DFT results

Zr3Mn3Ge2Si (10-10) in P-62m, #189, 22.7 Å thin film; MACE-MPA-0 (machine-learned potential); specific surface energy: 1.9 J/m^2
ordered Zr0.25Ti0.75N (100) in I4/mmm, #139, 6.5 Å thin film; DFT-r2SCAN; electronic density of states near the Fermi level (within about 0.2 eV): 0.364 states/eV per atom
WRh3 (10-10) in P63/mmc, #194, 9.4 Å thin film; DFT-r2SCAN; ⟨d_NN⟩: 2.628 Å; height difference between the highest and lowest nuclei in the film: 7.721 Å; shortest nearest-neighbor distance: 2.584 Å
FrCuCl3 in C2/c, #15, neutral Fr vacancy, relative to the pure elements, supercell of 30 atoms; DFT-r2SCAN; formation energy: 5.2 eV
Ca4RhAg3 in R-3m, Fe substituting for Rh, 1 in 4; DFT-r2SCAN (remark: doubtful); cell spin magnetic moment: 2.732 μB
Ca2MgPAs (100) in Cmc21, #36, 8.4 Å thin film; DFT-PBEsol; ionisation energy: 3.8 eV
NaAgN2O4 (100) in Fdd2, #43, 5.8 Å thin film; DFT-PBEsol (remark: doubtful: the cells may differ in a second way, such as a distortion that only some of them made, so their differences needn't come from the stated change); height difference between the highest and lowest nuclei in the film: 5.635 Å; shortest nearest-neighbor distance: 1.253 Å
CaCo2Si2N in I4/mmm, #139, O replacing N, 1/5 substitution; DFT-PBEsol; substitution energy E_sub: -2.1 eV
LiCa2NSe in P4/mmm, C substituting for N, 1 in 8; PBEsol+D3(BJ) (remark: doubtful: it includes the strain energy of another functional's geometry); substitution energy E_sub: 4.8 eV
NiPS in Pca21, #29, neutral Ni vacancy, 24-site supercell; optB88-vdW; electronic density of states near the Fermi level (within about 0.4 eV): 0.466 states/eV per atom
Ni2CuSn4 (10-11) in R-3m, #166, 7.1 Å thin film; DFT-HSE06; calculated E_gap: 0.0 eV
Mg4Ge2SnSiN8 in C2, #5; DFT-HSE06; E_mix (ref. Mg2GeSiN4 and Mg2GeSnN4, both I-4): 25.63 meV atom⁻¹